Computed values

We ran r2SCAN+rVV10 on a (110)-oriented Bi$_{4}$Au$_{3}$Nd$_{3}$ surface (#220) and found that its surface energy γ is 1.09 J/m2.
When Mg2TaN3 (Cmc21) is calculated with r2SCAN, the crystallographic density D$_{x}$ is 5.70 g/cm³, the formation energy with respect to competing phases is 53 meV per atom and the energy of cohesion is 5.56 eV atom⁻¹.
We ran r2SCAN+U+rVV10 on Ni$_{3}$Fe$_{2}$(SeO$_{3}$)$_{6}$·2H$_{2}$O (#2) and found that its exfoliation energy is 38.7 meV/Å^2.
We ran r2SCAN on ZnGeAsP (Cc) and found that its ion-clamped dielectric constant (r²SCAN) is 11.84.
We ran the study of a defect (r2SCAN, against HSE06's band edges) on a native Ga interstitial ($\mathrm{Ga_{i}}$) in ordered In$_{1.5}$Ga$_{0.5}$O$_{3}$ (#206) and found that its defect formation energy for a midgap Fermi level, minimized over the allowed atomic chemical potentials is -0.43 eV and its interstitial formation energy at mid-gap (elemental reference) is -1.05 eV.
We ran r2SCAN+D4 on Si2Te (P-1) and found that its exfoliation energy is 20.1 meV/Å^2 and its E$_{exf}$ (no vdW term) is 8.63 meV/Å^2.
We ran HSEsol on CaBa$_{2}$TeO$_{6}$ (#225) and found that its enthalpy of formation is -2.54 eV atom⁻¹.
We ran r2SCAN on AgBiW2O8 (C2/m) and found that its volume per atom is 13.4 Å^3/atom.
When a (102)-oriented Be$_{3}$ZnSe$_{4}$ surface (#121) is calculated with r2SCAN, the ionization potential (IP) is 6.18 eV.
When In$_{2}$ZnGeN$_{4}$ (#7) is calculated with DD-RSH-CAM, the calculated DD-RSH-CAM band gap is 1.82 eV.
We ran r2SCAN on a (131)-oriented Al$_{3}$Nb$_{2}$ surface (#43) and found that its surface energy γ is 2.07 J/m2.
We ran RPA, on RPBE's structures on a (110)-oriented B2 InNi surface and found that its OH adsorption energy (RPA) is 0.10 eV.
When Zr$_{8}$Hf$_{7}$CuO$_{32}$ (#121) is calculated with HSE06, the calculated band gap is 2.07 eV.
We ran B3LYP on Ti$_{15}$Pb$_{8}$SiO$_{48}$ (#8) and found that its enthalpy of formation is -2.46 eV atom⁻¹.
When ordered Bi$_{2}$Te$_{2.5}$S$_{0.5}$ (#166) is calculated with r2SCAN, the enthalpy of formation is -0.30 eV atom⁻¹.
When Cs2SiSe4 (C2/m) is calculated with r2SCAN, the crystallographic density D$_{x}$ is 3.96 g/cm³, the formation energy with respect to competing phases is -24 meV per atom and the energy of cohesion is 3.35 eV atom⁻¹.